First-principles data

compound	symmetry	case	method	remark	result
rhombohedral InSc2Se	R3m	-	DFT-PBEsol	-	calculated bandgap energy 0.0 eV
tetragonal Pd2Zr2Ca	I4/mmm	-	DFT-r2SCAN	-	V/N 23 Å3/atom
Hf2TiMnAl3	P6mm	-2% uniaxial strain along [11-20]	r²SCAN+rVV10	doubtful	density of electronic states g(E) within roughly 0.2 eV on either side of the Fermi level 0.496 states/eV per atom; spin polarization P close to the Fermi level 42.35 %; maximum local spin moment 3.360 Bohr magnetons; E_strained − E_unstrained 4.293 meV per atom; σ (uniaxial, tension positive) -3.963 GPa
Ni4InSb	C2/m	on the lattice of Ni4AgSb	DFT-HSE06	without LO-TO splitting	ω_max(Γ) 262 cm^-1
Bi4Se2S	R-3m	-	optB86b-vdW	-	V/N 30 Å3/atom
rhombohedral AlInS3	R3m	-	MS0	doubtful	hole effective mass (harmonic mean over directions) 0.861 m₀
rhombohedral Nb2LaCaO6	R32	-	DFT-PBEsol	-	density of electronic states g(E) within roughly 0.2 eV on either side of the Fermi level 0.463 states/eV per atom
tetragonal In2Pd3	I4/mmm	in the unit cell of Pd3Al2	DFT-r2SCAN	without LO-TO splitting	ω_max(Γ) 241 cm^-1
tetragonal RuHf2Zr	P4mm	in the unit cell of ZrTa2Ru	DFT (LDA)	-	density of electronic states g(E) within roughly 0.2 eV on either side of the Fermi level 1.016 states/eV per atom; Fermi velocity averaged over the Fermi surface 3.940 10⁵ m/s
monoclinic TaRbSBr4	C2	-	r²SCAN+D3(BJ)+SOC	-	conduction-band effective mass 1.29 m₀
hexagonal MoZnN2	P63mc	-	DFT (LDA)	doubtful: it includes the strain energy of another functional's geometry	heat of formation -0.7 eV atom⁻¹
trigonal Zn2Pb2S3Te	P3m1	-	WC	doubtful: the gap is so narrow that the bands may be inverted	hole effective mass (harmonic mean over directions) 0.377 m₀
α-Sn	Fd-3m	at a pressure of 2 GPa	DFT (LDA)	-	density of electronic states g(E) within roughly 0.2 eV on either side of the Fermi level 0.045 states/eV per atom
tetragonal AlAuBaGe2	I4mm	-	DFT-PBEsol	-	frequency of the lowest Γ-point optical mode (negative values denote imaginary frequencies) 78.48 cm^-1; e-ph resistivity at room temperature (I ∥ ab) 12.21 μΩ-cm; phonon-limited resistivity along the c axis at room temperature 23.60 μΩ-cm; λ 0.370; 300 K electron mean free path 11.02 nm
monoclinic ScYLa2O8	Cm	-	DFT-PBEsol	-	longitudinal sound speed in the polycrystalline material 6.170 km/s; transverse elastic wave velocity in the polycrystal 3.079 km/s; Debye temperature from elastic constants 434.2 K
triclinic Ca2Si3GeO10	P-1	-	DFT-PBEsol	-	K0 155 GPa
rhombohedral Al3Zr	R-3m	-	DFT-HSE06	-	density of electronic states g(E) within roughly 0.4 eV on either side of the Fermi level 0.335 states/eV per atom
orthorhombic Bi2Sr2O7	Imma	under uniaxial strain of -2.4% in the [001] direction, other dimensions fixed	optB88-vdW	-	E_strained − E_unstrained 5.214 meV per atom; σ (uniaxial, tension positive) -4.478 GPa
orthorhombic SnIrCoMn	Pmmm	-	DFT-r2SCAN	doubtful: it relaxed to a cell whose proportions differ from the given one's by over 8%; without LO-TO splitting	ω_max(Γ) 245 cm^-1
ZnTaF6	P312	-	DFT-PBEsol	-	G_VRH 20.67 GPa; polycrystalline Young's modulus (Hill) 53.58 GPa; second-order elastic constant C11 58.42 GPa; second-order elastic constant C12 31.42 GPa; second-order elastic constant C13 33.84 GPa; second-order elastic constant C33 87.39 GPa
cubic Ga7Cu	Fm-3m	-	DFT-r2SCAN	-	heat of formation 0.1 eV atom⁻¹
tetragonal MnNa2I5Br	I4mm	-	DFT-HSE06	-	maximum local spin moment 3.908 Bohr magnetons
orthorhombic CoScC2	Amm2	-	DFT-PBEsol	-	frequency of the lowest Γ-point optical mode (negative values denote imaginary frequencies) 223.9 cm^-1; λ 0.285; 300 K electron mean free path 5.948 nm
NiCu	P-6m2	on the lattice of PdCu	vdW-DF2	-	density of electronic states g(E) within roughly 0.2 eV on either side of the Fermi level 1.459 states/eV per atom; Fermi velocity averaged over the Fermi surface 2.181 10⁵ m/s; spin polarization P close to the Fermi level -52.12 %; maximum local spin moment 0.297 Bohr magnetons; direction-averaged Drude plasma frequency 4.341 eV; ħω_p,ab 4.613 eV